HSE run on diamond cubic elemental silicon (Fd-3m, cubic), S–Sb complex (S_Si–Sb_Si), charge 0, spin 1/2, about C3v symmetry, nucleus: S with 3 Si at 2.31 Å, part of the defect, 2.31 Å from the atom with the most spin (remark: the cell is far too small for this state) finished: e²Qq/h of ³³S = 28.3 MHz, EFG asymmetry parameter η = 0.00, net spin within the atom's Voronoi cell = 0.031 electrons, atomic s spin population ρ_s (PAW sphere) = 0.025 electrons, net p-electron spin within the atom's projector augmented-wave sphere = -0.004 electrons, d contribution to the site's PAW-sphere spin magnetisation = 0.003 electrons